Computed values

[HSE06 on r2SCAN+rVV10 geometries] CuInP2S6-type monolayer of CuBiP2Se6 in its polar form, up-polarized, external out-of-plane field D/ε0, positive upward, fixed geometry (remark: not checked against measurements): frozen-ion polarizability normal to the layers per area divided by the vacuum permittivity ε_0 (slope of potential jump vs. field) = 5.58 Å